Formula, Symmetry, System, Theory, Remark, Result
SnSe, -, sheet, SCAN, doubtful: it includes the strain energy of another functional's geometry, energy of formation -0.31 eV/atom
Si2Bi3PO14, P1, -, HSE06+D3(BJ), -, computed smallest direct gap 1.710 eV